First-principles data

[PBEsol (partly with r²SCAN force constants) + T-matrix and Boltzmann transport] alpha-gallium(III) oxide, Sb replacing Ga, neutral, 1e20 defects/cm³ (remark: the same calculation in r2SCAN missed its lab check): κ_L (⊥ c, 300 K) = 13.0 W/m-K, lattice thermal conductivity along the c axis at 300 K = 13.1 W/m-K
[ωB97M-V//PBE0-D3(BJ)] the gas-phase reaction Ta(NtBu)(NEtMe)3 + SiH4 → Ta(NtBu)H(NEtMe)2 + SiH3(NEtMe) (remark: not checked against measurements; the saddle lies below the separated products): ΔH^‡ at 298 K for one step, referenced to isolated reactants = 41.4 kJ mol⁻¹, ΔG^‡ at 298 K, 1 bar for one step, referenced to isolated reactants = 94 kJ mol⁻¹, ΔG^‡ at 500 K, 1 bar for one step, referenced to isolated reactants = 130 kJ mol⁻¹, ΔG^‡ at 700 K, 1 bar for one step, referenced to isolated reactants = 165 kJ mol⁻¹
[RPBE//r²SCAN+rVV10] m-HfO2(-111) chlorinated to 9.2 Cl per nm², reaction Hf* + 4 Cl* + 4 H2(g) → Hf vacancy + HfH4(g) + 4 HCl(g) at a top Hf atom (originally bonded to 4 O and 3 Cl), 1.31 nm² cell (remark: r2SCAN+rVV10 missed its lab check on which materials etch; includes the strain of a crowded layer; may include a rearrangement of the surface): overall reaction energy per atom removed = 5.60 eV
[r2SCAN] Cl migration along a Σ3 [1-10](112) symmetric tilt boundary of bcc-Mo (remark: this method missed its lab check): diffusion barrier of the Cl interstitial or interstitialcy along [1-10] = 1.14 eV, diffusion barrier of the Cl interstitial or interstitialcy along [11-1] = 1.17 eV
[rev-vdW-DF2] the reaction CH2C* → CHC* + H* on Ir(111): transition-state C–H bond length for the bond being broken = 1.60 Å, imaginary frequency of the transition state (magnitude, rigid slab) = 1003 cm-1, Q_ads^TS (Bader, net) = -0.40 e, ZPVE correction to the forward barrier height = -0.20 eV
[LAK with a full core hole on r²SCAN geometries] amorphous oxide with a metal composition of In:Ga:Zn = 2:1:1, O atom (neighbours Ga at 1.83 Å (which has 4 O), Zn at 1.92 Å (4 O), In at 2.17 Å (5 O), In at 2.63 Å (6 O); 2.9 Å from the defect) at an O vacancy (charge +2; the missing O was bonded to 2 In and 1 Ga; nearest metals In at 2.3 Å, Ga at 2.4 Å, In at 2.4 Å, In at 2.7 Å and Ga at 3.5 Å), 1 eV broadening, energy scale calibrated to ZnO's measured peak (remark: such values missed their lab check; a learned potential made the glass; includes a lasting rearrangement of the glass): O K-edge absorption threshold (taken at a cross-section of 0.25 Mb) = 531.90 eV, O K-edge XAS centroid (528–548 eV) = 538.49 eV, energy of the 1st of 3 peaks in the oxygen K-edge X-ray absorption spectrum = 533.6 eV, energy of the 2nd of 3 peaks in the O K-edge XANES = 535.9 eV, energy of the 3rd of 3 absorption maxima at the oxygen K edge = 542.3 eV
[transition-state theory on r²SCAN+rVV10] amorphous Si3N4 with 4.3 NH2 and 4.3 NH per 100 Å² of surface, (cyclopentadienyl)trimethoxohafnium adsorbed on a full inhibitor layer of acetylacetone (enol) (bound by Hacac + NH2* → C5H7O2* + NH3; 3.4 per nm²), 1.16 nm² cell, gas at 10 Pa (remark: not checked against measurements; one patch of a glass that a learned potential made; the slab has a lower form; with estimated vibrations): log10 θ_eq of the intact molecule at 250 °C, neglecting reactions = -6.9
[PBEsol on HSE06 geometries] diamond cubic silicon, Ge-Zn pair (Ge_Si–Zn_Si), charge 0, spin 1, about Cs symmetry, nucleus: Si with 4 Si at 2.36 to 2.37 Å, 6.68 Å from the atom with the most spin, mean of 2 alike (remark: the ground state is unsure; the isotropic part lacks core polarization): Fermi-contact hyperfine coupling a for silicon-29 = -4.74 MHz, ²⁹Si dipolar hyperfine coupling T (A∥ = a_iso + 2T) = -1.88 MHz
[ωB97X-D3(BJ)] transition state of the gas-phase ligand exchange Pt(CH3)3Cp + BH3 → PtH(CH3)2Cp + BH2CH3, singlet path: magnitude of the imaginary wavenumber = 202 cm-1, length of the extra hydrogen-boron bond connecting the two reaction partners = 1.59 Å, H-B Mayer bond order (extra bond between the reactants) = 0.20, sum of Hirshfeld charges on the atoms of the first reactant = 0.17 e
[ωB97M-V//r²SCAN+rVV10] methylated amorphous SiO2 (a model of SiOCH), with 2.8 Si-CH3 and 1.4 OH per nm², octylphosphonic acid adsorbed, 2.90 nm² cell (remark: not checked against measurements; one patch of a glass that a learned potential made; the slab may have a lower form): ΔE_ads for the molecularly adsorbed state (negative = stable) = -1.52 eV
[r²SCAN with semicore states] amorphous In-Ga-Zn oxide (In:Ga:Zn = 3:1:2), O atom (bonded to 3 In and 1 Zn at 1.98 to 2.28 Å), defect-free, quenched sample 6 (remark: such values missed their lab check; a learned potential made the glass): ¹⁷O QCC (C_Q) = 2.33 MHz
[PBE0-D3(BJ)//ωB97X-D3(BJ)] gas-phase ion-pair formation e⁻ + SeH(iPr) → Se(iPr)⁺ + H⁻ + e⁻ (remark: not checked against measurements): thermochemical reaction threshold ΔE(0 K) = 11.01 eV
[r2SCAN] F_i in a-InGaZnO4 (quench rate 3 K/ps), charge -1, as a fluoride ion, with F bonded to Ga at 2.07 Å, In at 2.12 Å (remark: a learned potential made the glass): highest defect-mode frequency in the harmonic, fixed-host approximation = 430 cm-1, Bader charge of that F = -0.81 e
[r²SCAN with semicore states] amorphous In-Ga-Zn oxide (In:Ga:Zn = 5:1:3), O atom (bonded to 2 In and 2 Zn at 1.89 to 2.30 Å), defect-free, quenched sample 1 (remark: such values missed their lab check; a learned potential made the glass): ¹⁷O QCC (C_Q) = -2.30 MHz
[optB88-vdW//rev-vdW-DF2] Hf(NH)I2 on the mixed hafnium/nitrogen-terminated HfN (100) surface (remark: the same calculation in rev-vdW-DF2 missed its lab check; the program warned about an electronic state): formation energy ΔE_f with respect to solid hafnium and gaseous HI, NH3 and H2 = -6.28 eV
[r2SCAN] amorphous oxide with a metal composition of In:Ga:Zn = 5:1:6, O atom (bonded to 1 In, 1 Ga and 2 Zn; 3.20 Å from the defect) at an O vacancy holding two H (charge 0; as two H on metals; the missing O was bonded to 1 In and 3 Zn; nearest metals Zn at 1.9 Å, Zn at 1.9 Å, In at 2.1 Å, Zn at 2.2 Å and In at 3.6 Å) (remark: such values missed their lab check; a learned potential made the glass): ¹⁷O QCC (C_Q) = -3.53 MHz, η_Q = 0.38